{"compound": "clean Si(001)-(2×1) apart from the reaction site", "system": "reaction I* + H* → HI(g) (recombinative desorption) at neighbouring atoms of two dimers in one row (Si-I and Si-H), 2.36 nm² cell", "method": "r²SCAN+rVV10", "remark": "this method missed its lab check on barriers; a bare dimer is flat rather than buckled in some state; no saddle was found; the reference surface relaxed to a lower form", "forward activation energy [eV]": 2.89}
{"compound": "low-density a-InGaZnO4 (ρ = 4.75 g/cm³)", "system": "In atom (neighbours O at 2.05, 2.07, 2.10, 2.13 and 2.22 Å; nearest metal Zn at 3.10 Å), defect-free, quenched sample 4", "method": "r²SCAN", "remark": "not checked against measurements; a learned potential made the glass", "initial-state In 1s binding energy relative to the average for indium in the defect-free film [eV]": -0.27}
{"compound": "MoP", "space_group": "P-6m2", "system": "Co migration by the interstitial mechanism", "method": "PBEsol on r²SCAN geometries", "remark": "not checked against measurements", "activation energy for migration in the [001] direction [eV]": 1.89, "upper bound on the barrier to 3D long-range migration, E_m [eV]": 3.75, "dissolution energy of Co at the rate-limiting saddle point (reference: bulk cobalt) [eV]": 4.17}
{"compound": "gaseous triisopropoxoaluminium (Al(OiPr)3)", "system": "C atom (bonded to 3 H and C; one of 6 alike), isolated molecule", "method": "HSE06 ΔSCF on r²SCAN+rVV10 geometries", "remark": "its lab check passed, but lacked some of these elements", "vacuum-referenced C 1s core-level binding energy calibrated against one experimental peak [eV]": 290.29, "carbon 1s core-electron binding energy shift (ΔCEBE) from C bonded to 4 H in gaseous CH4 [eV]": -0.55}